With r2SCAN molecular dynamics, we obtain for a recoiling W atom in tungsten disulfide (WS<sub>2</sub>) (2H polytype, bonded to 6 S, 150-atom cell at 0 K, at r2SCAN+rVV10's lattice, kicked along [-1 0.73 0.27 -0.02], 55° from pointing at a bonded neighbour, on a line that passes 0.8 Å from the W atom 3.1 Å ahead) a greatest distance of the primary recoil atom from its original site for an initial kinetic energy of 35.7 eV of 2.28 angstrom, a greatest distance of the primary recoil atom from its original site for an initial kinetic energy of 42.8 eV of 2.69 angstrom, a greatest distance of the primary recoil atom from its original site for an initial kinetic energy of 46.9 eV of 2.90 angstrom and a greatest distance of the primary recoil atom from its original site for an initial kinetic energy of 51.4 eV of 3.06 angstrom.

With r2SCAN+rVV10, we obtain for iPrOH adsorbed on hydroxylated β-Ga2O3(010), with 5.8 terminal OH and 5.8 bridging OH per nm² (coverage 0.73 per nm², intact) a surface deformation energy of 0.37 eV, an E(adsorbate in adsorbed geometry) − E(relaxed free adsorbate) of 0.05 eV, an interaction energy of the deformed adsorbate and surface of -1.61 eV and a nonlocal vdW term of the adsorption energy of -0.36 eV.

With harmonic transition-state theory on rev-vdW-DF2, we obtain for H<sub>2</sub>O<sub>2</sub>* dissociation to 2 OH* on Rh(111) pre-covered with 6.0 Cl atoms/nm² (1.01 nm² cell) (remark: this method missed its lab check on clean surfaces' barriers; the saddle has no imaginary mode on a rigid slab; any barrier to entering the layer is left out; the saddle is mainly another motion than the bond's breaking) a log10(reaction probability per collision from the gas) at 300 °C, site blocking by the layer ignored of -0.2.

With r2SCAN+rVV10, we obtain for the etch step (*Ge)2(*GeH)GeH + HBr(g) → (*Ge)(*GeH)GeHBr + *GeH (HBr breaking the Ge-Ge back bond) on Ge(100)-(2×1), with one H on each dimer atom (1.28 nm² cell) a zero-point energy term in the adsorption energy of the pre-reaction complex of 0.03 eV and a ΔZPE of reaction, from isolated reactants to product of 0.06 eV.

Calculations on the HCl-mediated splitting of the Zr–O bond in the Zr(OH)<sub>3</sub>-OSi(OH)<sub>3</sub> cluster model of zirconium silicate in aqueous media (3 further explicit waters, etchant at 1 mol/L, its parts already together, a path on which the metal first binds the new group) with r2SCAN-D4/SMD//B3LYP-D4 (remark: this method missed its lab check; includes the metal's uptake of water; the metal may hold too few waters; forms with a further bridge, which can be much lower, were left out) yield a free energy of the second transition state (2 hydrogen transfers) with respect to the isolated reactants at 25 °C of -37.7 kJ/mol.

Calculations on the reactant complex of the gas-phase ligand exchange Cu(P(CH3)3)Cp + Al(CH3)3 → Cu(P(CH3)3)(CH3) + Al(CH3)2Cp (singlet) with PBE0-D3(BJ)//ωB97X-D3(BJ) (remark: not checked against measurements) yield a H − H(separated reactants) at 298 K of -42.4 kJ/mol.

With LAK on r2SCAN geometries, we obtain for a Ga atom (with a share of the trapped electrons; neighbours O at 1.88, 1.88 and 1.99 Å; nearest metal Zn at 2.50 Å; 2.54 Å from the defect) at interstitial H (charge -1; as a hydroxyl; nearest metals Zn at 2.3 Å, Zn at 2.4 Å, Zn at 2.5 Å, Ga at 2.5 Å and Zn at 2.7 Å) in amorphous Ga-Zn-O with Ga:Zn = 1:5 (remark: such values missed their lab check; a learned potential made the glass; metals trap two of the electrons, and in HSE06 such forms are almost never as stable as charge +1; includes a lasting rearrangement of the glass) a quadrupole interaction constant C_Q of the ⁷¹Ga nucleus of -23.2 MHz and an EFG asymmetry parameter η of 0.50.

With DFT (r2SCAN), we obtain for an O atom (bonded to 1 In, 2 Ga and 1 Zn; 3.89 Å from the defect) at interstitial H (charge +1; as a hydroxyl; nearest metals In at 2.5 Å, Ga at 2.5 Å, In at 2.6 Å, In at 2.7 Å and Zn at 2.8 Å) in amorphous In-Ga-Zn oxide (In:Ga:Zn = 3:1:2) (remark: such values missed their lab check; a learned potential made the glass) an oxygen-17 quadrupolar coupling C_Q of 2.95 MHz and an EFG asymmetry parameter η of 0.57.